Calculated properties

formula; symmetry; case; functional; d(In–P) of the most stretched bond at shear strain γ = 38.5% [Å]
indium phosphide (InP); #186; wurtzite structure, in shear on (0001) along [1-100], other stresses relaxed; DFT (r2SCAN); 2.866